Simulation summary

We ran HSE06 on r2SCAN geometries on an O atom (bonded to 2 In, 1 Ga and 1 Zn at 2.00 to 2.16 Å) in InGaZnO4 (amorphous, low density, 5.53 g/cm³) (defect-free quenched configuration #6) (remark: such values missed their lab check; a learned potential made the glass) and found that its C_Q(¹⁷O) is -3.18 MHz. When CF on the (101) face of low-cristobalite SiO2 bearing 4.9 single silanol groups per nm² (coverage 0.61 per nm², reacted: CHOF (with OH from the surface, on Si)) is calculated with rev-vdW-DF2//r2SCAN+rVV10 (remark: the same calculation in r2SCAN+rVV10 missed its lab check; other products may be lower), the reactive chemisorption energy, gas-phase reference (negative = exothermic) is -2.07 eV.